{"compound": "adsorbed SiH3 on the Ni-terminated (100) surface of δ-Ni2Si (axis setting b < a < c)", "system": "1.05 nm² cell", "method": "RPBE//rev-vdW-DF2", "remark": "not checked against measurements; at best metastable in rev-vdW-DF2", "average formation energy per adsorbate at a coverage of 6.7 nm⁻², relative to gas-phase SiH4 and H2 [eV]": -0.29}
{"compound": "layer of Br adatoms on the Si-terminated (110) surface of Mo3Si", "system": "1.35 nm² cell", "method": "r2SCAN+rVV10//rev-vdW-DF2", "remark": "not checked against measurements; the surface itself rearranges; at best metastable in rev-vdW-DF2", "adlayer formation energy per adsorbate at 11.1/nm², with gas-phase Br2 as the reference state [eV]": -1.14}
{"compound": "an adlayer of CH2CHCH2 on Si-terminated MnP-type RhSi(011) (axes b < a < c)", "system": "1.58 nm² cell", "method": "RPBE//rev-vdW-DF2", "remark": "not checked against measurements; lies above a mixture of thinner and denser layers in rev-vdW-DF2", "average formation energy per adsorbate at a coverage of 6.9 nm⁻², relative to gas-phase CH4 and H2 [eV]": 4.17}
{"compound": "an adlayer of atomic Si on Mo(111)", "system": "1.2 nm² cell", "method": "RPBE//rev-vdW-DF2", "remark": "lies above a mixture of thinner and denser layers in rev-vdW-DF2", "average formation energy per adsorbate at a coverage of 2.5 nm⁻², relative to gas-phase SiH4 and H2 [eV]": -1.66}
{"compound": "adlayer of EtCp on Si-terminated CoSi2(111)", "system": "1.12 nm² cell", "method": "RPBE//rev-vdW-DF2", "remark": "not checked against measurements; the surface itself rearranges; the thin slab's top layer has slid", "average formation energy per adsorbate at a coverage of 4.5 nm⁻², relative to gas-phase CH4 and H2 [eV]": 9.23}
{"compound": "adlayer of TiCp on Al-terminated Al3Ti(110)", "system": "1.87 nm² cell", "method": "RPBE//rev-vdW-DF2", "remark": "not checked against measurements; at best metastable in rev-vdW-DF2; a forced packing, past saturation", "integral formation energy per adsorbate at 4.8 nm⁻², Ti(s)/CH4(g)/H2(g) references [eV]": 6.71}
{"compound": "CN adlayer on Si-terminated NiSi2(111)", "system": "1.15 nm² cell", "method": "rev-vdW-DF2", "remark": "not checked against measurements; the surface itself rearranges; at best metastable in rev-vdW-DF2; lies above a mixture of thinner and denser layers in rev-vdW-DF2; may be far too high, as forms that rebuild the surface were set aside", "adlayer formation energy per adsorbate at 13.0 nm⁻², from CH4(g), NH3(g) and H2(g) [eV]": 3.04, "adlayer formation energy per adsorbate at 13.9 nm⁻², from CH4(g), NH3(g) and H2(g) [eV]": 3.03}
{"compound": "Zr/ZrSi2(021) adatom layer (Si-terminated substrate, axes c < a < b)", "system": "0.92 nm² cell", "method": "RPBE//rev-vdW-DF2", "remark": "not checked against measurements; may include the slab's own magnetism", "mean formation energy per adsorbate at 9.8 per nm², against Zr(s) [eV]": -0.30}
{"compound": "adlayer of Cp on Si-terminated C54-TiSi2(111)", "system": "1.82 nm² cell", "method": "rev-vdW-DF2", "remark": "not checked against measurements", "average formation energy per adsorbate at a coverage of 0.6 nm⁻², relative to gas-phase CH4 and H2 [eV]": 5.44, "average formation energy per adsorbate at a coverage of 1.1 nm⁻², relative to gas-phase CH4 and H2 [eV]": 5.45, "average formation energy per adsorbate at a coverage of 2.2 nm⁻², relative to gas-phase CH4 and H2 [eV]": 5.46, "average formation energy per adsorbate at a coverage of 3.3 nm⁻², relative to gas-phase CH4 and H2 [eV]": 5.63, "average formation energy per adsorbate at a coverage of 3.9 nm⁻², relative to gas-phase CH4 and H2 [eV]": 5.70, "average formation energy per adsorbate at a coverage of 4.4 nm⁻², relative to gas-phase CH4 and H2 [eV]": 5.80}
{"compound": "layer of CH3O adsorbed on the scandium/silicon-terminated (010) facet of ScSi (indexed with c < a < b)", "system": "1.16 nm² cell", "method": "RPBE//rev-vdW-DF2", "remark": "not checked against measurements", "adlayer formation energy per adsorbate at 0.9 nm⁻², from CH4(g), H2O(g) and H2(g) [eV]": -0.10, "adlayer formation energy per adsorbate at 2.6 nm⁻², from CH4(g), H2O(g) and H2(g) [eV]": -0.06}
{"compound": "adlayer of atomic Si on Ru/Si-terminated CsCl-type RuSi(110)", "system": "0.97 nm² cell", "method": "RPBE//rev-vdW-DF2", "remark": "not checked against measurements", "average formation energy per adsorbate at a coverage of 1.0 nm⁻², relative to gas-phase SiH4 and H2 [eV]": 0.26, "average formation energy per adsorbate at a coverage of 10.3 nm⁻², relative to gas-phase SiH4 and H2 [eV]": -0.08, "average formation energy per adsorbate at a coverage of 12.3 nm⁻², relative to gas-phase SiH4 and H2 [eV]": -0.08, "average formation energy per adsorbate at a coverage of 14.4 nm⁻², relative to gas-phase SiH4 and H2 [eV]": -0.02}
{"compound": "adlayer of atomic N on N-terminated ε-TaN(10-11)", "system": "1.12 nm² cell", "method": "rev-vdW-DF2", "remark": "not checked against measurements; lies above a mixture of thinner and denser layers in rev-vdW-DF2", "adlayer formation energy per adsorbate at 5.4/nm², with gas-phase N2 as the reference state [eV]": -0.78}
{"compound": "CH3C adlayer on Si-terminated Mo5Si3(110)", "system": "1.01 nm² cell", "method": "r2SCAN+rVV10//rev-vdW-DF2", "remark": "not checked against measurements", "average formation energy per adsorbate at a coverage of 1.0 nm⁻², relative to gas-phase CH4 and H2 [eV]": 1.54, "average formation energy per adsorbate at a coverage of 3.0 nm⁻², relative to gas-phase CH4 and H2 [eV]": 1.51, "average formation energy per adsorbate at a coverage of 4.0 nm⁻², relative to gas-phase CH4 and H2 [eV]": 1.61, "average formation energy per adsorbate at a coverage of 6.0 nm⁻², relative to gas-phase CH4 and H2 [eV]": 1.73, "average formation energy per adsorbate at a coverage of 7.0 nm⁻², relative to gas-phase CH4 and H2 [eV]": 1.84, "average formation energy per adsorbate at a coverage of 8.0 nm⁻², relative to gas-phase CH4 and H2 [eV]": 1.95}
{"compound": "layer of adsorbed C5H5 on a W(110) slab", "system": "1.78 nm² cell", "method": "optB88-vdW//rev-vdW-DF2", "remark": "not checked against measurements", "average formation energy per adsorbate at a coverage of 0.6 nm⁻², relative to gas-phase CH4 and H2 [eV]": 3.66, "average formation energy per adsorbate at a coverage of 1.1 nm⁻², relative to gas-phase CH4 and H2 [eV]": 3.70, "average formation energy per adsorbate at a coverage of 1.7 nm⁻², relative to gas-phase CH4 and H2 [eV]": 3.72, "average formation energy per adsorbate at a coverage of 2.2 nm⁻², relative to gas-phase CH4 and H2 [eV]": 3.73, "average formation energy per adsorbate at a coverage of 2.8 nm⁻², relative to gas-phase CH4 and H2 [eV]": 3.76, "average formation energy per adsorbate at a coverage of 3.4 nm⁻², relative to gas-phase CH4 and H2 [eV]": 3.92}
{"compound": "O/MoSi2(10-11) (atomic adlayer, Si-terminated hexagonal-phase substrate)", "system": "1.07 nm² cell", "method": "rev-vdW-DF2", "remark": "not checked against measurements", "adlayer formation energy per adsorbate at 0.9/nm², with gas-phase O2 as the reference state [eV]": -3.44}
{"compound": "adlayer of TiCp on N/Ti-terminated TiN(100)", "system": "1.07 nm² cell", "method": "optB88-vdW//rev-vdW-DF2", "remark": "not checked against measurements; lies above a mixture of thinner and denser layers in rev-vdW-DF2", "integral formation energy per adsorbate at 1.9 nm⁻², Ti(s)/CH4(g)/H2(g) references [eV]": 4.45}